Simulation summary

Task: estimate the transition-state theory on r²SCAN+rVV10 result for the reaction O-H* + HfCp(NMe2)3 → O-Hf(C5H5)(NMe2)2* + HNMe2 (HfCp(NMe2)3 = (cyclopentadienyl)tris(dimethylamido)hafnium) at a full inhibitor layer of butanoic acid (bound by nPrCOOH + OH* → C4H7O2* + H2O; 3.4 per nm²), less one molecule per cell, on amorphous SiO2 with 4.1 OH per nm² (1.45 nm² cell, gas at 10 Pa) (remark: not checked against measurements; from a constrained structure, not a true saddle; one patch of a glass that a learned potential made; the slab has a lower form; with estimated vibrations).
Answer: log10 of the first-order pre-exponential factor for reaction of the adsorbed species in s⁻¹ at 250 °C 10.2, log10[k(250 °C)/s⁻¹] for the adsorbed precursor state reacting 11.3, log kb (base 10, backward reaction, s⁻¹) at 250 °C 5.3 and log10 of the probability of reaction per gas-surface collision at 250 °C 0.0

Task: estimate the transition-state theory on r²SCAN+rVV10 result for the reaction Hf(NMe2)4 → Hf(NMe2)3* + NMe2* (Hf(NMe2)4 = tetrakis(dimethylamido)hafnium) at a full inhibitor layer of hexafluoroacetylacetone (enol) (bound by Hhfac → C5HO2F6* + ½ H2; 2.5 per nm²) on Ru(0001) (clean surface) (1.57 nm² cell, gas at 10 Pa) (remark: not checked against measurements; an unconfirmed saddle; the inhibitors move aside, over an unknown barrier; with estimated vibrations).
Answer: log10 of the first-order pre-exponential factor for reaction of the adsorbed species in s⁻¹ at 250 °C 8.6 and log10[k(250 °C)/s⁻¹] for the adsorbed precursor state reacting -9.5

Q: What does transition-state theory on r²SCAN+rVV10 give for the reaction Hf(NMe2)4 → Hf(NMe2)3* + NMe2* (Hf(NMe2)4 = tetrakis(dimethylamido)hafnium) at a full inhibitor layer of butanal (bound by butanal → C4H7O* + ½ H2; 5.9 per nm²) on bare Mo(110) (1.54 nm² cell, gas at 10 Pa) (remark: not checked against measurements; from a constrained structure, not a true saddle; with estimated vibrations)?
A: The log10 of the first-order pre-exponential factor for reaction of the adsorbed species in s⁻¹ at 250 °C is 9.0 and the log10[k(250 °C)/s⁻¹] for the adsorbed precursor state reacting is -44.9.

Q: What does transition-state theory on r²SCAN+rVV10 give for the reaction SiMe2(nBu)(NMe2) → SiMe2(nBu)* + NMe2* (SiMe2(nBu)(NMe2) = butyl(dimethylamino)dimethylsilane) on W(110) (clean surface) (1.13 nm² cell, gas at 10 Pa) (remark: this method missed its lab check on sticking probabilities; a lower path may exist; crowded by its periodic images; with estimated vibrations)?
A: The log10 of the first-order pre-exponential factor for reaction of the adsorbed species in s⁻¹ at 250 °C is 12.0 and the log10[k(250 °C)/s⁻¹] for the adsorbed precursor state reacting is 7.7.

Q: What does transition-state theory on r²SCAN+rVV10 give for the reaction C4H12NSi* + H2O → C4H13NOSi + H* at a full inhibitor layer of bis(dimethylamino)dimethylsilane (bound by SiMe2(NMe2)2 + H* → SiC4H12N* + C2H7N; 1.8 per nm²) on amorphous Al2O3 with 7.2 OH per nm² (1.11 nm² cell, gas at 10 Pa) (remark: this method missed its lab check on layers' densities and losses; a higher saddle may lie on the way; one patch of a glass that a learned potential made; the slab has a lower form; with estimated vibrations)?
A: The log10 of the first-order pre-exponential factor for reaction of the adsorbed species in s⁻¹ at 250 °C is 12.9 and the log10[k(250 °C)/s⁻¹] for the adsorbed precursor state reacting is -5.6.

Q: What does transition-state theory on r²SCAN+rVV10 give for the reaction [C5HF6O2]* + HfCp(NMe2)3 → NMe2* + [C5HF6O2]Hf(C5H5)(NMe2)2* (HfCp(NMe2)3 = (cyclopentadienyl)tris(dimethylamido)hafnium) at a full inhibitor layer of hexafluoroacetylacetone (enol) (bound by Hhfac → C5HO2F6* + ½ H2; 2.7 per nm²), less one molecule per cell, on Cu(111) (clean surface) (1.48 nm² cell, gas at 10 Pa) (remark: not checked against measurements; with estimated vibrations)?
A: The log10 of the first-order pre-exponential factor for reaction of the adsorbed species in s⁻¹ at 250 °C is 12.7 and the log10[k(250 °C)/s⁻¹] for the adsorbed precursor state reacting is 1.9.

Q: What does transition-state theory on r²SCAN+rVV10 give for the reaction [C5H7O2]* + MoO2Cl2 → Cl* + [C5H7O2]MoO2Cl at a full inhibitor layer of acetylacetone (enol) (bound by Hacac + NH2* → C5H7O2* + NH3; 3.4 per nm²), less one molecule per cell, on amorphous Si3N4 with 4.3 NH2 and 4.3 NH per 100 Å² of surface (1.16 nm² cell, gas at 10 Pa) (remark: not checked against measurements; its edge-sharing tetrahedra may be unusually reactive; one patch of a glass that a learned potential made; the slab has a lower form; with estimated vibrations)?
A: The log10 of the first-order pre-exponential factor for reaction of the adsorbed species in s⁻¹ at 400 °C is 13.2 and the log10[k(400 °C)/s⁻¹] for the adsorbed precursor state reacting is -7.5.

Q: What does transition-state theory on r²SCAN+rVV10 give for the reaction MoO2Cl* + H2 → MoHOCl(OH)* on a-HfO2 (6.7 OH/nm²) bearing O-MoO2Cl* from O-H* + MoO2Cl2 → O-MoO2Cl* + HCl (1.19 nm² cell, gas at 10 Pa) (remark: not checked against measurements; a lower path may exist; one patch of a glass that a learned potential made; with estimated vibrations)?
A: The log10 of the first-order pre-exponential factor for reaction of the adsorbed species in s⁻¹ at 250 °C is 10.2 and the log10[k(250 °C)/s⁻¹] for the adsorbed precursor state reacting is -2.8.